Calculated properties

trigonal PbSn₂O₆ (space group P3̄1m, No. 162) by r2SCAN+rVV10 → volume 12.5 Å³ per atom
monoclinic Tb₂ThNi₂ (space group C2/m, No. 12) by r²SCAN → volume 23.3 Å³ per atom
monoclinic Rh₂GeSi (space group P2₁/m, No. 11) by r²SCAN → volume 14.4 Å³ per atom
CsOH (space group Pnma) by r²SCAN → volume 18.6 Å³ per atom